DFT results

LAK on r2SCAN geometries gives a Zn atom (neighbours O at 1.98, 1.99, 2.06 and 2.08 Å; nearest metal Zn at 2.82 Å; 4.18 Å from the defect) at an O vacancy with one H 3.8 Å away (charge 0; as H on metal; the missing O was bonded to 2 In and 1 Zn; the metals nearest to the vacant site are Zn at 1.6 Å, Ga at 1.8 Å, Zn at 2.2 Å, Zn at 3.1 Å and In at 3.1 Å) in amorphous phase of In-Ga-Zn-O with 2:1:2 cation stoichiometry (remark: not checked against measurements; a learned potential made the glass; the isotropic part lacks core polarization; this form is never the stable one in HSE06) an isotropic part of the ⁶⁷Zn hyperfine interaction of 23.8 MHz, a ⁶⁷Zn hyperfine coupling Axx (smallest-magnitude principal value) of 22.9 MHz, a ⁶⁷Zn hyperfine coupling Ayy (intermediate-magnitude principal value) of 23.1 MHz and a ⁶⁷Zn HFC tensor principal value of greatest magnitude of 25.3 MHz.
r2SCAN molecular dynamics predicts that one impact of a neutral 35 eV Ar atom on Si0.5Ge0.5(100)-(2×1), with one Cl on each dimer atom (incident along the normal, aimed at a point 0.1 Å from the highest atom, which is Cl, on a line that passes 0.10 Å from Cl 2.0 Å above the top and 0.75 Å from Ge at the top, slab at 0 K) (remark: one trajectory, not a mean) has a residual kinetic energy of the retained atoms when the run ends at 534 fs of 8.83 eV, an increase in potential energy at the end of the 534 fs run of 15.19 eV and an energy transferred to the surrounding solid, modelled by damping, over the full 534 fs trajectory of 9.66 eV.
PBEsol on HSE06 geometries predicts that a substitutional zinc impurity at the aluminum site complexed with a substitutional carbon impurity at the aluminum site in corundum (alumina) (net charge +2, spin quantum number 1, approx. C1 local symmetry) has a combined contribution of all aluminum atoms to the net spin magnetisation of -0.01 electrons, a combined contribution of all carbon atoms to the net spin magnetisation of 0.00 electrons, a combined contribution of all oxygen atoms to the net spin magnetisation of 1.95 electrons and a combined contribution of all zinc atoms to the net spin magnetisation of 0.07 electrons.
RPBE//rev-vdW-DF2 gives the reaction N2O* → NO* + N* on Mo(110) precovered with 2.3 acac per nm² (1.75 nm² cell, acac: acetylacetonate) (remark: the layer has a lower arrangement that the search missed; the barrier may be too high, as the path starts above the reactants' lowest state; the layer rearranges into a higher form than its reference, and a lower one may exist) an ETS − E(separately adsorbed products) of 2.46 eV and a saddle-point energy with respect to the gaseous reactant of -0.85 eV.
HSE06-D3(BJ) on r2SCAN+rVV10 geometries predicts that a bilayer van der Waals heterostructure of CdCl2 on ZrSe2 with parallel AbC BcA stacking (anion positions in capital letters, lowest plane first, strained to remove the lattice mismatch) (remark: not checked against measurements) has a Δφ (electrostatic potential in vacuum, above minus below) of 19.4 mV.
r2SCAN+rVV10 predicts that a C atom (bonded to 3 H and Pt; C-Pt 2.07 Å) of intact adsorbed Pt(MeCp)Me3 on clean (10-10) surface of GaN (surface coverage 1.01 nm⁻²) (remark: partly dissociated, with a bond stretched by over 18%; at best metastable, as a reacted form is lower) has a minimum bond distance r_min(C–H) of 1.09 Å, a max. C-H bond distance of 1.10 Å and a perpendicular height above the outermost heavy atom of the adsorbate-free substrate of 2.2 Å.
BEEF-vdW on rev-vdW-DF2 geometries predicts that an ordered monolayer of the carboxylic acid C12H22O2 (R-COOH → RCOO* + ½ H2, R = undec-10-enyl) on bare Ir(111) substrate (remark: this kind of calculation missed its lab check) has an optimal packing density among 3.93, 4.49 and 5.24 (lowest energy per molecule) of 3.93 molecules/nm².
r2SCAN+rVV10 gives a free-standing 6-cation-layer (0001) slab of hexagonal P-3m1 La2O3 (clean 2×2 slab cell, 1 Al replacing La per 53 Å² cell, dopants one cation layer below the surface, indices w.r.t. the 3.9 × 3.9 × 6.1 Å cell) (remark: not checked against measurements) a mean Al ECoN of 4.0, an average bond length d_avg at the Al site of 1.808 Å, an average Bader charge of Al of 2.46 e and an average change in host bond vectors far from the dopant sites of 0.03 Å.
PBEsol ΔSCF on r2SCAN+rVV10 geometries gives an O atom (in C2H6AlO; bonded to C and Al; accepting an H bond from O) of the adsorbed product of the step O-AlMe2* + N2O → O-AlMe(OMe)* + N2 (earlier: AlMe3 monomer binds at O-H and loses Me as CH4) on α-cristobalite SiO2(101) with 4.9 single silanols per nm² (coverage 0.61 per nm²) (remark: its lab check passed, but had no case like this; the product may have lower forms) an O 1s core-level binding energy (CLBE, from the surface's pre-adsorption vacuum level, aligned to one measured peak) of 537.30 eV and an EB(O 1s) − EB(substrate O 1s) of -0.64 eV.
HSE06 + one-dimensional multiphonon theory predicts that the hydrogen interstitial complexed with a substitutional lithium impurity at the gallium site in beta-gallium oxide (Ga site, CN = 4 (O), d_avg = 1.84 Å, M = 1 μB (q = 0), 0 μB (q = -1)) (remark: the carrier changes its orbital on the way; the host also self-traps holes; from an extrapolated curve; near or past the s-wave limit, so it only shows fast capture; such values missed their lab check badly, and real capture can be far faster) has a σp (direct multiphonon, 300 K, q = -1) of 1.3e-13 cm², a σp (direct multiphonon, 150 K, q = -1) of 2.7e-13 cm², a σp (direct multiphonon, 450 K, q = -1) of 8.4e-14 cm², a nonradiative hole capture coefficient at 300 K, direct multiphonon emission, for a centre initially in charge state -1 of 7.9e-07 cm³/s and an activation energy of the hole capture cross section near 300 K for charge state -1 of -0.03 eV.
HSE gives a substitutional silicon impurity at the zirconium site complexed with a substitutional calcium impurity at the zirconium site in baddeleyite (zirconia) (charge -1, spin 1/2, about C1 symmetry, nucleus: Zr with 7 O at 2.07 to 2.28 Å, 2.18 Å from the atom with the most spin) (remark: this charge is never the stable one; the isotropic part lacks core polarization) an axial hyperfine parameter b of ⁹¹Zr (defined by A∥ = a + 2b) of -1.91 MHz.
optB88-vdW//rev-vdW-DF2 gives CH3CH2O adsorbed on Ru(0001) precovered with 2.5 acac per nm² (1.59 nm² cell, acac: acetylacetonate) (remark: the same calculation in rev-vdW-DF2 missed its lab check on clean surfaces; an adsorbed state may be short-lived; the clean surface's cell may differ in width) a coverage-induced change in adsorption energy from the clean surface (positive if weaker) of 0.19 eV.